rev-vdW-DF2//r²SCAN+rVV10 run on InN(0001)-(2×2)-In_ad, clean surface, neutral P atom on N's site, slab model with a 1.30 nm² lateral cell (remark: r2SCAN+rVV10 missed its lab check; includes a rearrangement of the surface) finished: segregation energy from the sixth to the fourth atomic layer, negative if favourable = -0.22 eV